The (0001) surface of Mg3Al2B8O (R-3m) was studied in r²SCAN, where its work function equals 4.04 eV.